## cesium hexafluoroplatinate(IV) (P-3m1, #164), (11-20) slab, 12.4 Å film
r2SCAN results
theoretical smallest direct gap: 2.527 eV

## InZnCa(10-10) (P-62m, #189), 6.3 Å film
r2SCAN results
mean distance to the nearest neighbour: 2.880 Å
distance between the film's outermost nuclei: 5.457 Å
shortest distance between two atoms: 2.721 Å

## Y2CoZn (P4/mmm), (110) surface, 9.6 Å film
LDA results
density of states within about 0.2 eV of the Fermi level: 0.840 states/eV per atom
largest spin moment on one atom: 0.000 μB

## ordered Hf0.6Zr0.4SSe (Cm, #8)
PET-OMAD-S+D3(BJ) (machine-learned potential) results
shear modulus (Hill average): 32.42 GPa
Young's modulus (Hill average): 78.47 GPa
Poisson's ratio (Hill average): 0.210

## HfCuZn (P-62m)
PET-OMAD-S (machine-learned potential) results
lowest optical phonon at the zone centre (negative if imaginary): 97.81 cm⁻¹

## TlLiSe2(1 1 0) (I-42d, #122), 4.2 Å film
HSE06 results
theoretical smallest direct gap: 2.471 eV

## In4Ni3 (C2/m, #12)
r2SCAN+rVV10 results
remark: doubtful: it includes the strain energy of another functional's geometry
formation energy: -0.13 eV per atom

## Al2MoZr3N2 (P3m1, #156)
PBEsol results
density of states within about 0.2 eV of the Fermi level: 0.377 states/eV per atom
shear modulus (Hill average): 103.4 GPa
Young's modulus (Hill average): 255.0 GPa
elastic constant C11: 281.3 GPa
elastic constant C12: 85.59 GPa
elastic constant C13: 106.7 GPa

## AlZrHf2 (P4/mmm, #123), V_{Zr}⁰, 32-atom cell
optPBE-vdW results
density of states within about 0.4 eV of the Fermi level: 0.858 states/eV per atom

## Ni4TiHf2Ge4 (Immm, #71), Ge_{Ni}⁰, 33-atom cell
HSE06 results
density of states within about 0.4 eV of the Fermi level: 0.315 states/eV per atom

## Lu2Ge2O7 (C2/m)
r2SCAN+D3(BJ) results
electron effective mass: 0.41 electron masses

## AlMnWMo (F-43m, #216)
LDA results
density of states within about 0.4 eV of the Fermi level: 1.052 states/eV per atom
largest spin moment on one atom: 0.000 μB